Computed values

| formula | space group | method | result |
|---|---|---|---|
| Ba$_{3}$Zn$_{3}$Al | Cmcm, No. 63 | DFT (r2SCAN) | elastic constant (C11) 66.2 GPa; elastic constant (C12) 15.4 GPa; elastic constant (C13) 16.5 GPa; elastic constant (C22) 46.0 GPa; elastic constant (C23) 15.2 GPa; elastic constant (C33) 26.1 GPa |
| C$_{4}$H$_{6}$ClLiN$_{2}$ | Pca2$_{1}$, No. 29 | r2SCAN+rVV10 | elastic constant (C44) 2.4 GPa; elastic constant (C55) 2.5 GPa; elastic constant (C66) 5.1 GPa |
| YTe$_{3}$ | Cmcm, No. 63 | r2SCAN+rVV10 | elastic constant (C11) 104 GPa; elastic constant (C12) 12.3 GPa; elastic constant (C13) 70.5 GPa; elastic constant (C22) 59.5 GPa; elastic constant (C23) 11.5 GPa; elastic constant (C33) 107 GPa |
| C9H9NO2S | P-1 | r2SCAN+rVV10 | elastic constant (C24) 6.6 GPa; elastic constant (C25) -6.1 GPa; elastic constant (C26) 1.6 GPa; elastic constant (C34) 0.2 GPa; elastic constant (C35) 2.7 GPa; elastic constant (C36) -3.0 GPa |